Calculated properties

ordered Ga$_{0.5}$Al$_{0.5}$As (No. 156) (under 4 GPa pressure) was studied in PBEsol (remark: doubtful), where its c-axis phonon thermal conductivity κ$_{ph}$ at T = 300 K equals 25.85 W/mK. When Ga0.5Al0.5As (alloy, F-43m) at ambient pressure is measured, the thermal conductivity is 11 W/(m K) (alloy).